DFT results

formula, symmetry, case, functional, mean Zr 3d5/2 core-level binding energy from core-hole calculations [eV], largest Zr 3d5/2 core-level shift between any two sites [eV]
InZr4Se8, R-3m, element: Zr, "r²SCAN, with a core hole", 180.28, 0.02